First-principles data

Rb3SeO4F (space group I4/mcm) by SevenNet-0 (machine-learned potential) => formation energy from the elements -1.72 eV/atom
Sr12Ag2TlIn (space group Cmmm) by hybrid DFT (HSE06) (remark: doubtful: it includes the strain energy of another functional's geometry) => formation energy from the elements -0.18 eV/atom
Pd2PTe3 (space group P-3m1) by TM => formation energy from the elements -0.19 eV/atom
HfNbV2N4 (space group P4/mmm) by PET-OMat-S (machine-learned potential) => formation energy from the elements -1.17 eV/atom